free-standing (-111) slab of monoclinic (P21/c) Hf<sub>0.5</sub>Zr<sub>0.5</sub>O<sub>2</sub> with 6 cation layers, Hf and Zr in alternate planes, bare, doped with 2 Dy for Hf and 1 O vacancy per 44 Å² cell, dopants in the second cation layer
functional: r2SCAN+rVV10
remark: not checked against measurements; includes a move of the O vacancy to the surface
average effective coordination number of Dy: 7.05
average bond length d<sub>avg</sub> at the Dy site: 2.290 Å
mean QTAIM charge of Dy: 2.12 e
min. Dy–Dy pair distance: 3.64 Å
shortest Dy–V_O distance: 4.52 Å
mean change in the vectors of bonds distant from the dopant sites: 0.08 Å